Simulation summary

RPBE//rev-vdW-DF2 run on the reaction Al(CH3)2* + MoO2Br2* → Al(CH3)2Br* + MoO2Br* on Mo(321) (remark: this method puts whole depositions too far uphill) finished: ΔEr (each adsorbed species calculated separately) = 0.27 eV
rev-vdW-DF2//r2SCAN+rVV10 run on bare ruthenium(0001), reaction HfCp(NMe2)3 → C11H22HfN3* + H* (by C-H scission; HfCp(NMe2)3 = (cyclopentadienyl)tris(dimethylamido)hafnium) at a full inhibitor layer of methanesulfonic acid (bound by MeSO3H → CH3SO3* + ½ H2; 5.7 per nm²), cell footprint 1.57 nm² (remark: not checked against measurements; a product has no bond to the surface, and might desorb; includes a rearrangement of the surface; the inhibitors move aside, over an unknown barrier) finished: final-state energy with products adsorbed, relative to reactants at infinite separation = -0.74 eV